First-principles data

tetragonal MoMn3Ni12 (space group P4/mmm) by r2SCAN meta-GGA (remark: the magnetic order is undecided) → total magnetic moment per atom 0.0 μB/atom
YScO3 (space group Ibca), interstitial F by the study of a defect (r²SCAN, against HSE06's band edges) → formation energy of the defect with the Fermi level at mid-gap, under growth conditions that favour it 0.19 eV, F_i formation energy (E_F at midgap, elemental F reference) -3.30 eV